Formula & Space group & Method & Formation energy [eV atom⁻¹] \\
\hline
Ca2Ag2SiO5 & P4/nbm & r2SCAN meta-GGA & -2.09 \\